crystal  symmetry  case  method  remark  result
fragmentation of adsorbed SiHOCH(CH3)2 into CH3CH(CH3)O and SiH adspecies on Si-terminated TiSi2(111), Strukturbericht C54  -  -  RPBE//rev-vdW-DF2  not checked against measurements  reaction energy (each species adsorbed separately) 0.45 eV
a-InGaZnO4 obtained at a quenching rate of 270 K ps⁻¹  -  O atom (bonded to 1 In and 2 Ga; to 2 In and 2 Ga without the defect; 3.89 Å from the defect) at an O vacancy holding one H (charge +1; as H on metal; the missing O was bonded to 1 In, 1 Ga and 2 Zn; nearest metals Ga at 1.9 Å, Zn at 2.4 Å, Zn at 2.5 Å, In at 2.8 Å and Ga at 3.3 Å)  r2SCAN  not checked against measurements; a learned potential made the glass; without the cell's charged background, about 0.2 eV higher per unit of positive charge; with the core hole its sign may differ  initial-state O 1s binding-energy shift (relative to its element's mean in the defect-free film) -0.01 eV; initial-state O 1s binding-energy shift (relative to the same atom without the defect) 0.05 eV
gas-phase reaction SiMe2(NMe2)2 + NH3 → SiMe(NH2)(NMe2)2 + CH4  -  -  CCSD(T)//PBE0-D3(BJ)  not checked against measurements; the barrier from the reactants' complex may be much higher  activation enthalpy at 298 K (one step, from separated reactants) 220.7 kJ/mol
polar orthorhombic ZrO2  -  Pd at an interstitial site  HSE06  a lower state may be missing; less sure for a partly filled d or f shell; the host's gap may be too narrow; this method missed its lab check  transition level above valence band (+4/+2) 1.31 eV; transition level below conduction band (+4/+2) 4.22 eV; transition level above valence band (+2/+1) 2.52 eV; transition level below conduction band (+2/+1) 3.01 eV; transition level above valence band (+1/0) 2.96 eV; transition level below conduction band (+1/0) 2.57 eV
indium gallium oxide (amorphous, 3 In per 1 Ga)  -  In atom (with a share of the trapped electrons; neighbours O at 2.07, 2.22, 2.23 and 2.34 Å; H at 1.70 Å; nearest metal Ga at 2.88 Å; 1.7 Å from the defect) at an O vacancy holding one H (charge -1; as H on metal; the missing O was bonded to 4 In; nearest metals Ga at 1.6 Å, In at 2.2 Å, In at 2.3 Å, In at 2.6 Å and In at 3.7 Å)  r2SCAN  a learned potential made the glass; it may ionize in a larger cell; metals trap two of the electrons, and in HSE06 such forms are almost never as stable as charge +1  gain of s electrons in the atom's sphere (relative to the same atom without the defect) 0.08
orthorhombic Si2N2O  Cmc21, no. 36  O-on-N antisite defect, charge -2, spin 1/2, about C1 symmetry, nucleus: O with 2 Si at 1.60 to 1.66 Å, 1.66 Å from the atom with the most spin  r2SCAN on HSE06 geometries  this charge is never the stable one  quadrupole coupling eQVzz/h of ¹⁷O -4.70 MHz; net spin on the atom (in its Voronoi cell) 0.034 electrons
clean W(110) surface  -  diethyl sulfide adsorbed, 1.13 nm² cell, gas at 10 Pa  transition-state theory on rev-vdW-DF2//r2SCAN+rVV10  this method missed its lab check on desorption  log10 of the equilibrium fractional coverage by the intact molecule, ignoring reactions (250 °C) 0.0
antiphase boundary on (0 1 1) with displacement vector 1/2[1 0 0] in fluorite CoSi2  -  -  LAK + Landauer transport  the same calculation in r2SCAN missed its lab check on pure metals' clean boundaries  specific resistance 1.30 fΩ m²; mean electron reflection probability 50.7 %; Landauer conductance per area 0.3910 ×10¹⁵ S/m²
the aqueous reaction HBr + In(OH)2(AsH2)(H2O) → AsH3 + InBr(OH)2(H2O)  -  undissociated molecules at 1 mol/L in pure water, no explicit solvent  ωB97M-V/C-PCM//B3LYP-D4  checked against only a few measurements  Gibbs energy of reaction at 25 °C -62.1 kJ/mol
amorphous In-Ga-Zn-O (In:Ga:Zn = 1:1:2)  -  Zn atom (bonded to 5 O at 2.00 to 2.17 Å), defect-free, quenched sample 2  LAK on r2SCAN geometries  such values missed their lab check; a learned potential made the glass  quadrupole coupling C_Q of ⁶⁷Zn 21.9 MHz
slab model of the orthorhombic Pca21 Hf0.5Zr0.5O2 (100) surface (free-standing, 6 cation layers)  -  polar axis c, Hf and Zr in alternate planes, 1×2 cell, bare, doped with 1 Sr for Hf and 1 O vacancy per 51 Å² cell, dopants in the outermost cation layer at the face with the lower vacuum level before doping  LDA on r2SCAN+rVV10 geometries  the same calculation in r2SCAN+rVV10 missed its lab check  segregation energy from the film's middle (negative if favorable) -2.054 eV per Sr
2H-MoS2  -  Li at the Mo position, in the growth that favours it most, with chemical potentials relative to the elements of -2.27 eV for Li and -2.97 eV for Mo  r2SCAN+rVV10 with HSE06 band edges  not checked against measurements  formation energy with Fermi level at valence band top (charge +1) 3.94 eV; formation energy with Fermi level at valence band top (charge 0) 3.87 eV; formation energy with Fermi level at valence band top (charge -1) 4.16 eV; formation energy with Fermi level in mid gap 3.42 eV
fluorine-on-oxygen substitutional defect in amorphous indium-gallium-zinc oxide (In:Ga:Zn molar ratio of 2:1:1)  -  at an O site originally bonded to Zn at 1.97 Å, In at 2.16 Å, In at 2.18 Å, In at 2.26 Å  r2SCAN  a learned potential made the glass; not checked against measurements; one site in one model  reaction energy of filling the O vacancy (negative if favourable) (from ½F2, charge 0 when empty and +1 when filled, Fermi level at the conduction band minimum) -5.18 eV; reaction energy of filling the O vacancy (negative if favourable) (from ½F2, charge +2 when empty and +1 when filled, Fermi level at the conduction band minimum) -4.60 eV
dissociative electron ionisation of an isolated GaH2(OH2) molecule into GaH2⁺, neutral H2O and 2 outgoing electrons  -  -  B2GP-PLYP-D3(BJ)//ωB97X-D3(BJ)  not checked against measurements  thermochemical threshold energy at 0 K 7.32 eV
Si-CH3-terminated amorphous SiO2 (4.1 groups per nm²)  -  reaction MoCl5 → MoCl4(CH3)* + Cl* (in which the surface's Si-C bond parts, with what it took from the surface in brackets), 1.45 nm² cell, gas at 10 Pa  transition-state theory on optB88-vdW//r2SCAN+rVV10  r2SCAN+rVV10 missed its lab check on sticking probabilities; may include the release of crowding strain; one patch of a glass that a learned potential made; the slab may have a lower form  log10 of the net rate per site in s⁻¹, ignoring competing reactions (150 °C) -20.0; log10 of the net rate per site in s⁻¹, ignoring competing reactions (250 °C) -16.5; log10 of the net rate per site in s⁻¹, ignoring competing reactions (350 °C) -14.0; log10 of the net rate per site in s⁻¹, ignoring competing reactions (450 °C) -12.3
indium zinc oxide (amorphous, 1 In per 2 Zn)  -  O atom (bonded to 4 In; 3.11 Å from the defect) at interstitial H (charge -1; as a hydroxyl; nearest metals Zn at 2.4 Å, Zn at 2.5 Å, In at 2.6 Å, In at 2.6 Å and In at 2.8 Å)  r2SCAN  such values missed their lab check; a learned potential made the glass; it may ionize in a larger cell; metals trap two of the electrons, and in HSE06 such forms are almost never as stable as charge +1; includes a lasting rearrangement of the glass  quadrupole coupling C_Q of ¹⁷O 4.14 MHz; field-gradient asymmetry η 0.14
w-AlN  -  W at the Al position, charge +1, 2 unpaired electrons, no free-carrier scattering, 1e20 defects/cm³, averaged over directions  HSE06 (partly with r2SCAN force constants) + T-matrix and Boltzmann transport  the same calculation in r2SCAN missed its lab check on dopants that give free carriers; the defect's scattering is probably a little low; leaves out scattering by the defect's spin or reorientation  reduction of the lattice thermal conductivity at 300 K 69 %; added thermal resistivity at 300 K 6.4 m K/kW
monoclinic GaAl7N8  Cm, no. 8  W at an interstitial site, an ordered alloy  r2SCAN  -  distance from the W atom to its nearest neighbour, N (charge +5) 1.84 Å; distance from the W atom to its nearest neighbour, N (charge +4) 2.00 Å; distance from the W atom to its nearest neighbour, N (charge +1) 2.21 Å; distance from the W atom to its nearest neighbour, N (charge 0) 2.21 Å; distance from the W atom to its nearest neighbour, N (charge -1) 2.26 Å; distance from the W atom to its nearest neighbour, N (charge -2) 2.26 Å
gaseous AlMe(nPr)  -  name: methyl(propyl)aluminium  B2GP-PLYP-D3(BJ)//ωB97X-D3(BJ)  not checked against measurements  vertical ionization energy 6.76 eV; vertical electron affinity 0.48 eV; adiabatic electron affinity 0.89 eV; anion vertical detachment energy 1.11 eV
dissociation of adsorbed CH3CH2CH into adsorbed CH3CH2C and H on Mo/N-terminated β-Mo2N(001)  -  -  harmonic transition-state theory on rev-vdW-DF2  this method missed its lab check on barriers  log10 of the forward rate constant in s⁻¹ (200 °C) 13.0; log10 of the forward rate constant in s⁻¹ (300 °C) 13.1; log10 of the forward rate constant in s⁻¹ (400 °C) 13.1; log10 of the backward rate constant in s⁻¹ (300 °C, per site at unit coverages) 6.9
gaseous CuF(OH)⁺  -  triplet, cation of: fluoro(hydroxo)copper  ωB97X-D3(BJ)  a ground state's spin is unsure  Hirshfeld charge on the Cu atom 1.01 e; Hirshfeld charge on the F atom -0.27 e; Hirshfeld charge on the hydroxo ligand 0.26 e; Hirshfeld spin population on the Cu atom 0.83; Hirshfeld spin population on the F atom 0.22; Hirshfeld spin population on the hydroxo ligand 0.94
reaction AlH2(Cp)* → AlH(Cp)* + H* on Al-terminated γ-TiAl(110)  -  -  harmonic transition-state theory on RPBE//rev-vdW-DF2  a bond is so stretched that an adsorbate may be little more than its pieces; the saddle has no imaginary mode on a rigid slab; the path may not begin at the reactant's pose  log10 of the forward rate constant in s⁻¹ (200 °C) 10.6; log10 of the forward rate constant in s⁻¹ (300 °C) 11.0; log10 of the forward rate constant in s⁻¹ (400 °C) 11.3
decomposition of surface-bound N(CH3)3 to surface-bound CH3N(CH2)CH3 and hydrogen adatom on Ru(0001)  -  -  RPBE//rev-vdW-DF2  -  activation barrier from the adsorbed reactant 0.77 eV; energy of the transition state relative to the gas-phase reactant 0.69 eV
gaseous Co(NMe2)2  -  name: bis(dimethylamido)cobalt  PBE0-D3(BJ)//ωB97X-D3(BJ)  not checked against measurements  vertical ionization energy 6.78 eV; adiabatic electron affinity 0.96 eV
aqueous cleavage of the Sn-O bond of Sn(OH)3-OSn(OH)2CH3 (a cluster model of a tin-oxo resist) by HF2⁻  -  3 further explicit waters, etchant at 1 mol/L, a path on which the metal first binds the new group  LC-ωPBE-D3(BJ)/SMD//B3LYP-D4  this method missed its lab check; includes the metal's uptake of water; the metal may hold too few waters; forms with a further bridge, which can be much lower, were left out  Gibbs energy of the reactant complex relative to the separated reactants (25 °C) -13.2 kJ/mol; Gibbs energy of the first transition state relative to the separated reactants (Sn-F forms and H transfer, 25 °C) 3.0 kJ/mol; Gibbs energy of the intermediate relative to the separated reactants (with the bond whole and a new group other than water on the metal, 25 °C) -56.7 kJ/mol; Gibbs energy of the second transition state relative to the separated reactants (Sn-O breaks, 25 °C) -17.6 kJ/mol; Gibbs energy of the product complex relative to the separated reactants (25 °C) -73.7 kJ/mol
CH3F adsorbed on the Pt(111) surface  -  -  rev-vdW-DF2  -  C-H bond length within the adsorbate 1.10 Å; C-F bond length within the adsorbate 1.41 Å
gaseous CaH  -  name: calcium monohydride  ωB97M-V//ωB97X-D3(BJ)  -  change in the cation's energy on relaxing from the neutral's geometry -0.05 eV; change in the anion's energy on relaxing from the neutral's geometry -0.03 eV
gas-phase reaction TiCp2Cl2 + HF → TiCp2FCl + HCl  -  -  CCSD(T)//PBE0-D3(BJ)  not checked against measurements; the barrier from the reactants' complex may be much higher  activation enthalpy at 298 K (one step, from separated reactants) 46.6 kJ/mol
CH2-bridged OSG (SiCOH) with CH2 at 25% of the bridging sites (modeled as Si32C16O48H32)  -  one CO molecule  r2SCAN on r2SCAN+rVV10 geometries  not checked against measurements; the glass is a bond-switching model  solution energy at the lowest site (from the free gas, negative if bound, median over 5 cells) -0.10 eV
O on S's site in free-standing monolayer GeS (puckered)  -  -  dielectric-dependent range-separated hybrid r2SCAN  the defect holds the carrier little better than the perfect sheet does; the same atoms are lower as another defect; such values missed their lab check  transition level above valence band (+2/0) -0.35 eV; transition level below conduction band (+2/0) 3.81 eV; transition level relative to the vacuum level (+2/0) -6.49 eV
ZnO (wurtzite), Li content 25% and B content 25% of cation sites  -  stress-free, one quasi-random Zn24Li12B12O48 cell, single domain  r2SCAN+rVV10  -  clamped-ion piezoelectric constant e33 -0.45 C/m²; internal-strain part of the piezoelectric constant e33 1.47 C/m²; clamped-ion elastic constant C33 325 GPa
O vacancy near the interface of a-HfO2 on ML MoS2  -  3.1 Å into the amorphous HfO2 from interface 1, at a site bonded to 3 Hf, Fermi level at the VBM of monolayer MoS2, against O2 molecules  HSE06+D3(BJ)  one site in one model; a lower structure may be missing; not checked against measurements  formation energy (charge +2) 1.20 eV